Calculated properties

1. Zr$_3$As$_4$ [I$\bar{4}$3d], uniaxially strained by -1.6% along [001]: GGA-PBEsol density of states within about 0.4 eV of the Fermi energy 0.269 states/eV per atom, total energy per atom referenced to zero strain 2.996 meV per atom, σ$_{uniaxial}$ (tensile > 0) -3.175 GPa
2. FeCo$_4$Ni$_8$ [C2/m], at a pressure of 4 GPa: BEEF-vdW density of states within about 0.4 eV of the Fermi energy 1.084 states/eV per atom, spin polarization around the Fermi energy -66.87 %, largest on-site spin moment 2.629 μ_B
3. ordered HfIrCoIn$_{0.5}$Ga$_{0.5}$ [P$\bar{4}$m2], 67% unlike-species pairs, P$\bar{4}$m2 ordering: GGA-PBEsol density of states within about 0.4 eV of the Fermi energy 0.625 states/eV per atom, total energy with respect to the P$\bar{4}$m2 configuration with 100% unlike-atom pairs 52.15 meV per atom
4. ordered GeS$_{0.5}$Te$_{1.5}$ [P$\bar{3}$m1]: DFT-LDA density of states within about 0.4 eV of the Fermi energy 0.552 states/eV per atom